{"formula": "monoclinic CoGe", "sg": "C2/m, No. 12", "xc": "RPBE", "remark": "not checked against measurements", "SF, summed over both spins [Å⁻²]": 24.6, "average Fermi velocity [×10⁵ m/s]": 4.25, "Fermi-level DOS per atom [states/(eV atom)]": 0.566}